Simulation summary

At the r2SCAN with spin–orbit coupling level, C<sub>10</sub>H<sub>11</sub>N<sub>3</sub>O<sub>2</sub>S in Cc, no. 9 shows a r2SCAN band gap with spin-orbit coupling of 3.40 eV.
At the r2SCAN with spin–orbit coupling level, Cs3TlO2 in Pmmn shows a r2SCAN band gap with spin-orbit coupling of 1.12 eV.
According to r2SCAN with spin–orbit coupling, K<sub>3</sub>SrCd<sub>2</sub>Cl<sub>9</sub> in P-3m1, no. 164 has a r2SCAN band gap with spin-orbit coupling of 3.91 eV.
At the r2SCAN with spin–orbit coupling level, stannite Cu<sub>2</sub>BeSnS<sub>4</sub> shows a r2SCAN band gap with spin-orbit coupling of 0.32 eV.
At the r2SCAN with spin–orbit coupling level, CaPdSeO<sub>6</sub> in P312, no. 149 shows a r2SCAN band gap with spin-orbit coupling of 2.09 eV.
According to r2SCAN with spin–orbit coupling, Li<sub>2</sub>Ba<sub>4</sub>Cd<sub>3</sub>As<sub>6</sub> in Cmcm, no. 63 has a r2SCAN band gap with spin-orbit coupling of 0.66 eV.
According to r2SCAN with spin–orbit coupling, Ba<sub>3</sub>Sn<sub>2</sub>S<sub>7</sub> in P2<sub>1</sub>/c, no. 14 has a r2SCAN band gap with spin-orbit coupling of 2.69 eV.
At the r2SCAN with spin–orbit coupling level, K<sub>5</sub>NaI<sub>6</sub> in C2/m, no. 12 shows a r2SCAN band gap with spin-orbit coupling of 4.27 eV.
At the r2SCAN with spin–orbit coupling level, Tl<sub>3</sub>Zn<sub>2</sub>F<sub>7</sub> in I4/mmm, no. 139 shows a r2SCAN band gap with spin-orbit coupling of 3.96 eV.
At the r2SCAN with spin–orbit coupling level, C<sub>10</sub>H<sub>12</sub>N<sub>4</sub>O<sub>5</sub> in P-1, no. 2 shows a r2SCAN band gap with spin-orbit coupling of 4.63 eV.
At the r2SCAN with spin–orbit coupling level, Cd<sub>2</sub>(C<sub>4</sub>O<sub>4</sub>)(OH)<sub>2</sub> in Pbca, no. 61 shows a r2SCAN band gap with spin-orbit coupling of 2.49 eV.
At the r2SCAN with spin–orbit coupling level, B<sub>8</sub>P<sub>4</sub>Br<sub>6</sub> in P-1, no. 2 shows a r2SCAN band gap with spin-orbit coupling of 3.46 eV.